Simulation summary

pristine Cu(100), surface Cu atom (bonded to 8 Cu, and to O of the adsorbate; 0.1 Å above the adsorbate-free surface's top heavy atom; one of 4 alike) beside adsorbed atomic O, surface concentration Γ = 0.99 nm⁻² by r²SCAN+rVV10 -> shortest Cu-Cu bond distance 2.48 Å, max. Cu-Cu bond distance 2.61 Å, Cu–O bond length to the adsorbate 1.96 Å